Calculated properties

With r2SCAN+D4, we obtain for ordered Mg0.25Cd0.75S0.75Se0.25 (#156) (at 1 GPa) a volume of 24.9 Å³/atom.
With r2SCAN+SOC, we obtain for CaYTeSe (#8) a density of states N(E) averaged over approximately EF ± 0.4 eV of 0.398 states/eV per atom.
Calculations on HgTl2ClF (#119) with DFT (PBEsol) yield a volume of 29.0 Å³/atom.
With PET-MAD-S 1.6 (machine-learned potential), we obtain for CsCl-type PdIn (+2% biaxial strain in the (111) plane) (remark: without LO-TO splitting) a highest-frequency Γ mode without LO–TO splitting of 145 cm⁻¹.
With PET-OMat-S (machine-learned potential), we obtain for La2Fe2AlSiC (Cm) an E_f of -0.46 eV/atom.
Calculations on Cd2HgSSe2 (#156) with DFT (PBEsol) yield a volume of 27.2 Å³/atom.
Calculations on Ba2ZrSnO6 (#225) with HSE06+BSE yield a n at 589 nm including e–h interaction of 2.102.
Calculations on ordered NaAlSe1.5S0.5 (#1) with MS2 (remark: doubtful: it includes the strain energy of another functional's geometry) yield an E_f of -1.17 eV/atom.
With DFT (PBEsol), we obtain for HfTi2WN4 (#25) an E_f of -1.47 eV/atom.
With PBEsol+DMFT, we obtain for TaPd3 (P63/mmc) a maximum dynamically screened moment of a d shell in the paramagnetic state of 0.015 Bohr magnetons, a maximum equal-time d-shell moment of 0.772 Bohr magnetons and a quasiparticle mass enhancement 1/Z of 1.014.
With OFR2, we obtain for HfFeIrIn (F-43m) (+2.4% biaxial strain in the (110) plane, other dimensions held) a density of states N(E) averaged over approximately EF ± 0.2 eV of 0.267 states/eV per atom, a ⟨vF⟩ of 2.129 10⁵ m/s, a strain energy Es of 24.68 meV atom⁻¹ and an average in-plane normal stress (+ tensile, − compressive) of 10.18 GPa.
With hybrid DFT (HSE06), we obtain for Zn3Se2Te (#44) a calculated min. direct gap of 2.067 eV.